| compound | case | functional | remark | thermochemical threshold at 0 K [eV] |
|---|---|---|---|---|
| dissociative electron attachment to gas-phase FeI2(CO) yielding I⁻ and FeI(CO) | - | ωB97M-V//ωB97X-D3(BJ) | not checked against measurements | -0.68 |
| electron-impact cracking of FeH(CO)2 gas to Fe(CO)2⁺ + H + 2e⁻ | - | r2SCAN-D4//ωB97X-D3(BJ) | not checked against measurements; a ground state's spin is unsure | 9.17 |
| electron-impact cracking of WCl3(OH) gas to WCl2(OH)⁺ + Cl + 2e⁻ | - | r2SCAN-D4//ωB97X-D3(BJ) | not checked against measurements; a ground state's spin is unsure | 11.45 |
| electron-impact cracking of C3H6 gas to CH3CCH2⁺ + H + 2e⁻ | parent molecule: propene | ωB97M-V//ωB97X-D3(BJ) | - | 11.90 |
| the gas-phase ion-pair formation e⁻ + PbOCl2 → PbCl2⁺ + O⁻ + e⁻ | - | CCSD(T)//ωB97X-D3(BJ) | not checked against measurements | 9.64 |
| gas-phase dissociative electron attachment e⁻ + SnMe2(NH2)2 → SnMe2(NH2)⁻ + NH2 | - | PBE0-D3(BJ)//ωB97X-D3(BJ) | not checked against measurements | 1.56 |
| the gas-phase ion-pair formation e⁻ + PH2(OSiMe3) → PH2⁻ + OSiMe3⁺ (rearranged) + e⁻ | - | CCSD(T)//ωB97X-D3(BJ) | not checked against measurements | 8.78 |
| gas-phase dissociative electron attachment e⁻ + Zn(vinyl)2 → Zn(vinyl) + C2H3⁻ | - | ωB97M-V//ωB97X-D3(BJ) | not checked against measurements | 2.83 |
| gas-phase dissociative electron attachment e⁻ + Si(NsBu2) → Si⁻ + NsBu2 | - | r2SCAN-D4//ωB97X-D3(BJ) | not checked against measurements | 2.13 |
| gas-phase ion-pair formation e⁻ + Ru(OMe)3 → Ru(OMe)2⁻ + OCH3⁺ (rearranged) + e⁻ | - | PBE0-D3(BJ)//ωB97X-D3(BJ) | not checked against measurements | 8.70 |
| the gas-phase dissociative ionization e⁻ + ScCl2(OEt) → ScCl2 + OEt⁺ (rearranged) + 2 e⁻ | - | CCSD(T)//ωB97X-D3(BJ) | not checked against measurements | 11.84 |
| reaction Mg(OH)(g) + e⁻ → Mg⁺(g) + OH(g) + 2e⁻ | - | PBE0-D3(BJ)//ωB97X-D3(BJ) | not checked against measurements | 10.58 |
| the gas-phase ion-pair formation e⁻ + ZrHF3 → ZrF3⁺ + H⁻ + e⁻ | - | r2SCAN-D4//ωB97X-D3(BJ) | not checked against measurements | 10.22 |
| gas-phase dissociative electron attachment e⁻ + SnCl2(OMe2) → SnCl2⁻ + Me2O | - | PBE0-D3(BJ)//ωB97X-D3(BJ) | not checked against measurements | -0.91 |
| the gas-phase dissociative ionization e⁻ + GaMeI2 → GaI2⁺ + CH3 + 2 e⁻ | - | r2SCAN-D4//ωB97X-D3(BJ) | not checked against measurements | 10.22 |
| gas-phase dissociative electron attachment e⁻ + Si(OMe)3(OCH2CF3) → Si(OMe)3⁻ + OCH2CF3 | - | PBE0-D3(BJ)//ωB97X-D3(BJ) | not checked against measurements | 3.82 |